According to PET-OMAD-S (machine-learned potential), Zn2BeSSe2 in Imm2 has an atomic volume of 19 Å3/atom.

According to HSE06, ZnPd2Ag in P4/mmm (initially P4/mmm) has an atomic volume of 15 Å3/atom.

At the PET-OMat-S (machine-learned potential) level, Ni3IrTi4 in R-3m (-1.6% biaxial strain parallel to (0001)) shows an atomic volume of 14 Å3/atom.

According to PBEsol, In3Al3P5Sb in P3m1 has an atomic volume of 24 Å3/atom.

According to r2SCAN+rVV10, Ti2WS6 in C2/m has an atomic volume of 19 Å3/atom.

At the PBEsol level, CuLa3N3 in P4/mmm shows an atomic volume of 17 Å3/atom.

According to PET-OMat-S (machine-learned potential), Cu8Ag in P-31m (+0.5% uniaxial strain parallel to [1-100]) has an atomic volume of 13 Å3/atom.

At the PBEsol level, BiGaIn6 in P4/mmm shows an atomic volume of 25 Å3/atom.